Simulation summary

Compound & Symmetry & Functional & Result \\
\hline
GeH2NiTb & P6_3/mmc, hexagonal & r2SCAN meta-GGA & mass density 8.36 g/cm³; formation energy ΔE_cp relative to the most competing phases -15 meV atom⁻¹; DOS at E_F 0.24 per eV per atom \\
LiGaSiSe4 & I-4 & r2SCAN+rVV10 & mass density 4.22 g/cm³; formation energy ΔE_cp relative to the most competing phases 1 meV atom⁻¹; cohesive energy (E_coh) 3.71 eV atom⁻¹ \\
Ge2InP & Cm, monoclinic & r2SCAN+rVV10 & incompressibility 62 GPa \\
SbSi3Te6 & R-3, rhombohedral & HSE06+D3 & formation energy per atom -0.07 eV atom⁻¹ \\